First-principles data

Task: estimate the PBEsol on HSE06 geometries result for the S–N complex (S_As–N_As) in zinc-blende gallium(III) arsenide [F-43m, cubic] (charge 0, spin 1/2, about Cs symmetry, nucleus: S with 4 Ga at 2.42 to 2.72 Å, part of the defect, 2.72 Å from the atom with the most spin) (remark: this charge is never the stable one; probably depends on the cell's size; the isotropic part lacks core polarization).
Answer: isotropic component of the sulfur-33 hyperfine interaction 55.3 MHz and ³³S anisotropic hf interaction constant b (A_parallel = a_iso + 2b) 1.83 MHz

Task: estimate the PBEsol on HSE06 geometries result for the S–Mg complex (S_O–Mg_Si) in α-quartz silicon dioxide (charge +1, spin 1/2, about C1 symmetry, nucleus: S with 1 O at 1.59 Å and 1 Si at 2.32 Å, part of the defect and with the most spin) (remark: this charge is never the stable one; the isotropic part lacks core polarization).
Answer: isotropic component of the sulfur-33 hyperfine interaction 36.5 MHz and ³³S anisotropic hf interaction constant b (A_parallel = a_iso + 2b) 68.6 MHz

Task: estimate the r²SCAN on HSE06 geometries result for S on N's site next to a vacancy of B in BN [F-43m] (charge +1, spin 1/2, about Cs symmetry, nucleus: S with 3 B at 1.88 to 1.89 Å, part of the defect, 2.37 Å from the atom with the most spin) (remark: may be spin-contaminated; the isotropic part lacks core polarization).
Answer: isotropic component of the sulfur-33 hyperfine interaction 61.2 MHz and ³³S anisotropic hf interaction constant b (A_parallel = a_iso + 2b) 9.80 MHz

Q: What does PBEsol on HSE06 geometries give for the Ti–S complex (Ti_Hf–S_O) in monoclinic hafnia (charge -1, spin 1/2, on the O site with 3 Hf at a mean 2.08 Å, about C1 symmetry, nucleus: S with 1 Ti at 2.31 Å and 2 Hf at 2.40 to 2.49 Å, part of the defect, 2.31 Å from the atom with the most spin) (remark: the isotropic part lacks core polarization)?
A: The isotropic component of the sulfur-33 hyperfine interaction is -7.37 MHz and the ³³S anisotropic hf interaction constant b (A_parallel = a_iso + 2b) is -0.71 MHz.